DFT results

With HSE06 (relaxed in HSE06), we obtain for H_O (one H in an O vacancy) in amorphous In2O3, modelled in 150-atom cells (remark: a learned potential made the glass; not checked against measurements) a σ(ΔE) over sites per H for vacancy filling from H2(g), q_empty = 0, q_filled = +1, E_F = E_CBM of 0.59 eV and a σ(ΔE) over sites per H for vacancy filling from H2(g), q_empty = +2, q_filled = +1, E_F = E_CBM of 0.27 eV.
Calculations on an O vacancy holding two H in amorphous Ga-Zn oxide (Ga:Zn = 1:5) with HISS (remark: a learned potential made the glass; not checked against measurements) yield a σ(ΔE) over sites per H for vacancy filling from H2(g), q_empty = 0, q_filled = 0, E_F = E_CBM of 0.26 eV and a σ(ΔE) over sites per H for vacancy filling from H2(g), q_empty = +2, q_filled = 0, E_F = E_CBM of 0.37 eV.
With DFT-r2SCAN, we obtain for an H at an O vacancy site in amorphous Sn Zn oxide with Sn and Zn in the atomic ratio 1:1 (remark: a learned potential made the glass; not checked against measurements) a σ(ΔE) over sites per H for vacancy filling from H2(g), q_empty = 0, q_filled = +1, E_F = E_CBM of 0.41 eV and a σ(ΔE) over sites per H for vacancy filling from H2(g), q_empty = +2, q_filled = +1, E_F = E_CBM of 0.33 eV.